DFT results

Calculations on the initial uptake of tricarbonyl(trimethylenemethane)ruthenium with no inhibitor on bare Ru(0001) versus aminated monoclinic HfO2(001), with 3.8 bridging NH2 and 3.8 bridging OH per nm² (precursor partial pressure 10 Pa) with transition-state theory on optB88-vdW//r²SCAN+rVV10 (no better than guessing on published processes) (remark: r2SCAN+rVV10 missed its lab check on sticking probabilities; first steps on ideal surfaces, not a film's selectivity; the slab has a lower form; this approach missed its lab check on selectivity; uptake on Ru(0001) may be too high; uptake on nitrided HfO2 may be too low) yield a log10 of the uptake rate on Ru(0001) over that on nitrided HfO2 (150 °C) of 15.2, a log10 of the uptake rate on Ru(0001) over that on nitrided HfO2 (250 °C) of 13.1 and a log10 of the uptake rate on Ru(0001) over that on nitrided HfO2 (350 °C) of 11.5.